Computed values

r²SCAN+rVV10 gives the reaction Ru(tmm)(CO)3 → Ru(tmm)(CO)2* + CO (Ru(tmm)(CO)3 = tricarbonyl(trimethylenemethane)ruthenium) on SiO2(101) (α-cristobalite, 4.9 Si-H/nm²) (1.63 nm² of surface per supercell) a net Bader charge of the reacting O atom at the TS of -1.68 e, a net Bader charge of the reacting Ru atom at the TS of 0.83 e and a net Bader charge of the reacting C atom at the TS of 1.17 e.